First-principles data

crystal; space group; theory; integrated intensity of the strongest infrared band [km/mol per formula unit]; volume-normalized sum of all IR mode intensities [km/mol per Å³]; strongest IR peak intensity normalized to the sum of all IR intensities [%]; maximum phonon frequency ω_max at the Gamma point (no NAC) [cm^-1]
Mg₃Cr₂O₉; Cmcm; DFT (r2SCAN); 1333; 44.45; 16; 1023